Calculated properties

Q: What does rev-vdW-DF2 give for SiH₂I₂ on CoSi₂(111) with Si termination and an Co precoverage of 5.4 per nm² (A = 1.12 nm²) (remark: an adsorbed state may be short-lived; it may split as it lands)?
A: The smallest bond length between I of the adsorbate and Co of the surface is 2.55 Å, the smallest bond length between Si of the adsorbate and Co of the surface is 2.17 Å, the shortest bond from adsorbate Si to surface Si is 2.89 Å, the smallest bond length between H of the adsorbate and Co of the surface is 1.53 Å, the d_max(I-Si) within the adsorbate is 2.64 Å and the d_max(Si-H) within the adsorbate is 1.88 Å.